DFT results

r²SCAN gives In2Zr6C3Se6 in P63/m an energy of formation of -1.1 eV/atom.

r²SCAN predicts that cubic antiperovskite AlLa₃N has an energy of formation of -0.9 eV/atom.

r²SCAN gives SnNi₁₅Hf₄ in P4/mmm, No. 123 an energy of formation of -0.4 eV/atom.

r²SCAN+rVV10 gives PbBaTeSe in P4mm, No. 99 an energy of formation of -1.4 eV/atom.